At the r²SCAN level, KPuVO5 (C2/c) shows a hole mass (along c) of 2.2 m_e.
According to r²SCAN, LiPdCd2 (Fm-3m) has a permittivity at 633 nm (ε1) of -15 and a permittivity at 633 nm (ε2) of 3.3.